Simulation summary

Calculations on the initially clean α-Al2O3(1-102) surface after adsorption of 4.1 HF molecules per nm² (1.22 nm² slab cell) with r2SCAN+rVV10 (remark: from a provisional projection) yield a pre-modification mean ICOHP of the back bonds to Al that survive, at surface O that becomes bonded to 1 added H of -5.51 eV and a bond-averaged ICOHP for intact back bonds from surface O with 1 added H to neighboring Al, after modification of -4.03 eV. Calculations on Cl-covered RuAl(110) at a coverage of 16.0 Cl atoms/nm², starting from the clean surface (1.00 nm² slab cell) with r2SCAN+rVV10 (remark: a rebuilt layer, which a real surface needn't reach; from a provisional projection; r2SCAN+rVV10's magnetism here may be an artefact) yield a pre-modification mean ICOHP of the back bonds to Al that survive, at surface Ru that becomes bonded to 1 added Cl of -1.89 eV and a bond-averaged ICOHP for intact back bonds from surface Ru with 1 added Cl to neighboring Al, after modification of -1.74 eV.